Calculations on tetragonal AlCo8 (I4/mmm) with DFT-r2SCAN yield a magnetisation of 1.61 T and a spin polarisation at Fermi level of -50 %.
With DFT-r2SCAN, we obtain for cubic O12Pu3Rb4Sr (Im-3m) a magnetisation of 0.21 T.
Calculations on tetragonal CeCu2LuO2Te2 (P4mm) with DFT-r2SCAN yield a magnetisation of 0.077 T.
With r2SCAN+U, we obtain for monoclinic CrO2 (C2/m) a magnetisation of 0.78 T and a spin polarisation at Fermi level of 100 %. Experimentally, CrO2 (P42/mnm) has a saturation magnetisation of 0.643 T.
Calculations on tetragonal CoFeTiZn (P-4m2) with DFT-r2SCAN yield a magnetisation of 0.050 T and a spin polarisation at Fermi level of 10 %.
With DFT-r2SCAN, we obtain for Y5Zn2Se2 (Cmce) a magnetisation of 0.041 T and a spin polarisation at Fermi level of 35 %.
Calculations on monoclinic Cr5Se4Te4 (C2/m) with DFT-r2SCAN yield a magnetisation of 0.55 T and a spin polarisation at Fermi level of 66 %.
With DFT-r2SCAN, we obtain for tetragonal Ga2La5Si (I4/mcm) a magnetisation of 0.020 T and a spin polarisation at Fermi level of -11 %.
With DFT-r2SCAN, we obtain for trigonal AlF6K2 (P-3m1) a magnetisation of 0.094 T and a spin polarisation at Fermi level of -100 %.
With DFT-r2SCAN, we obtain for rhombohedral Ni9SrY2 (R-3m) a magnetisation of 0.15 T and a spin polarisation at Fermi level of -33 %.
Calculations on tetragonal Al8Cr (I4/mmm) with DFT-r2SCAN yield a magnetisation of 0.27 T and a spin polarisation at Fermi level of 8 %.
With DFT-r2SCAN, we obtain for rhombohedral Au2NiSr6 (R-3) a magnetisation of 0.003 T and a spin polarisation at Fermi level of 7 %.
With r2SCAN+U, we obtain for orthorhombic ClCu2H3O3 (Pnma) a magnetisation of 0.062 T.
Calculations on LaCe3Ti4O12 (Pm) with r2SCAN+U yield a magnetisation of 0.33 T.
Calculations on rhombohedral Pu3Rb3Se8Tl (R-3m) with r2SCAN+rVV10 yield a magnetisation of 0.33 T and a spin polarisation at Fermi level of 92 %.
With DFT-r2SCAN, we obtain for tetragonal Ni12ScSn3 (P4/mmm) a magnetisation of 0.057 T and a spin polarisation at Fermi level of -51 %.